Computed values

- BiSb$_{3}$P$_{4}$Se$_{4}$ in P1, triclinic, lattice parameters set to BiSb$_{3}$P$_{4}$S$_{4}$ values: r2SCAN+D3(BJ) G$_{H}$ 14.60 GPa, Hill Young's modulus E$_{H}$ 36.95 GPa, Hill-averaged Poisson ratio 0.265
- FeNi$_{3}$ in P6$_{3}$/mmc, hexagonal: EAM (force field) G$_{H}$ 123.6 GPa, Hill Young's modulus E$_{H}$ 316.6 GPa, structural energy difference relative to the Pm-3m form 36.54 meV atom⁻¹, Hill-averaged Poisson ratio 0.281, longitudinal wave velocity of the polycrystalline aggregate 6.626 km s⁻¹, polycrystalline shear wave velocity 3.658 km s⁻¹